Calculated properties

RuRhCo₂ (No. 8) by PBE -> net magnetic moment 0.77 μB per atom
TiNbO₄ (No. 119), +1.6% equibiaxial strain in (001), other strain components zero by PBEsol -> net magnetic moment 0.10 μB per atom
RuIr₂Co₃ (No. 156) by LAK -> net magnetic moment 1.01 μB per atom
TiBiFe₂O₆ (No. 146) by r2SCAN -> net magnetic moment 0.00 μB per atom
Fe₂Co₂N (No. 123) by PBE -> net magnetic moment 1.59 μB per atom
L12 Fe3Pt (Pm-3m) by PBEsol -> net magnetic moment 2.02 μB per atom [experimental value: saturation moment per atom 2.2 μB (Cu3Au (L1_2) type, ordered, extrapolated to 0 K, magnetization)]
Mn₂Se₃ (No. 167), constrained to the Mn₂S₃ lattice by revTPSS -> net magnetic moment 0.00 μB per atom
Cd3MnO4 (Pm-3m), -3% uniaxial strain along [001] by PBEsol -> net magnetic moment 0.00 μB per atom